First-principles data

According to r²SCAN+rVV10, α-PbO2-type TiO2 with 2 Mg for Ti and 2 O vacancies in 8 formula units (lowest-energy config. found, stress σ = 0, s.g. P1) (remark: not checked against measurements; the α-PbO2-type cell is probably only metastable; the α-PbO2-type cell is partly reconstructed; the α-PbO2-type cell's phonons weren't tested) has a shortest lattice constant of 4.837 Å, a middle lattice constant of 5.065 Å, a longest lattice constant of 5.076 Å, a volume per formula unit of 30.64 Å³ and a largest displacement from an ideal site of 1.05 Å.
At the r²SCAN-D4//ωB97X-D3(BJ) level, the gas-phase dissociative ionization e⁻ + MoCl3(NCMe)2 → MoCl3(NCMe) + MeCN⁺ + 2 e⁻ (NCMe: acetonitrile) (remark: not checked against measurements) shows a thermochemical threshold energy at 0 K of 12.78 eV.